Computed values

TlAuI3 in P21/c was studied in r2SCAN+rVV10, where its V/N equals 36.7 Å^3/atom. Within HSE06, with the vacuum from r2SCAN, BaSrLuTaO$_6$(001) in I-4 (against: Si) is found to have an IP (HSE06) of 5.66 eV and an EA (HSE06) of 0.33 eV. Cs$_5$AuSe$_2$ in P4/nmm was studied in HSE06 hybrid DFT, where its theoretical electronic band gap equals 2.41 eV. NiH$_2$F$_4$ in Fdd2 was studied in HSE06 hybrid DFT, where its total magnetic moment per atom equals 0.00 μB/atom. Within r2SCAN meta-GGA, BaAg$_2$TiSe$_4$ in Cc is found to have a V/N of 29.6 Å^3/atom. Within r2SCAN+rVV10, PBr4Cl in P-43m is found to have a theoretical direct gap E$_g$^dir of 3.02 eV. Within r2SCAN meta-GGA, ZrNbNi$_4$Si$_4$ in P4/mmm is found to have a formation energy per atom of -0.71 eV atom⁻¹. Within r2SCAN+D4, (NS$_2$)(AsF$_6$) (dithionitronium hexafluoroarsenate) in C2/m is found to have a mass per unit volume of 2.86 g/cc and a decomposition energy (negative if stable) of 65 meV/atom. When it is measured, the density is 2.66 g/cm³ (monoclinic, single crystal, 293 K, X-ray density, X-ray diffraction).